DFT (PBEsol) gives GaNaSTe (Ima2) (4.5 GPa) a hole mass (harmonic mean over directions) of 0.598 m_e.
SCAN gives CrLi<sub>2</sub>O<sub>4</sub>Pb (I-42m) a hole mass (harmonic mean over directions) of 0.412 m_e and a largest spin moment on one atom of 1.796 μB.
DFT (r2SCAN) predicts that AuGeInS<sub>2</sub>Se<sub>2</sub> (C2) (under uniaxial strain of -0.8% in the [100] direction) (remark: doubtful) has a hole mass (harmonic mean over directions) of 1.299 m_e.
r2SCAN+D3(BJ) predicts that C<sub>26</sub>H<sub>10</sub>N<sub>4</sub>Se<sub>4</sub> (P-1) (remark: doubtful) has a hole mass (harmonic mean over directions) of 1.889 m_e.